DFT results

When Ge segregated at the Σ5 (210)[001] symmetric tilt grain boundary in bcc Mo (1 solute atom per 0.89 nm²) is calculated with RPBE (remark: the same calculation in r2SCAN missed its lab check), the segregation energy from a substitutional site in bulk Mo (negative if bound) (most stable site) is -1.01 eV.